r2SCAN+SOC run on KBeP (space group Pnma) finished: r2SCAN gap with the coupling = 2.38 eV
r2SCAN+SOC run on YAgOSe (space group P4/nmm) finished: r2SCAN gap with the coupling = 1.44 eV
r2SCAN+SOC run on C₈H₁₉AlCl₂N₂ (space group P2₁) finished: r2SCAN gap with the coupling = 4.53 eV
r2SCAN+SOC run on Sc₂O₃ (scandia) (space group R3̄) finished: r2SCAN gap with the coupling = 4.66 eV [expt.: Sc2O3 (Ia-3): band gap 5.7 eV]
r2SCAN+SOC run on AuI₇ (space group P1̄) finished: r2SCAN gap with the coupling = 0.44 eV
r2SCAN+SOC run on Cs₂SnO₂ (space group P2₁2₁2₁) finished: r2SCAN gap with the coupling = 2.35 eV
r2SCAN+SOC run on K₂TlTaO₄ (space group Fmm2) finished: r2SCAN gap with the coupling = 3.08 eV
r2SCAN+SOC run on C₁₃H₈Br₂ClNO (space group P1̄) finished: r2SCAN gap with the coupling = 2.25 eV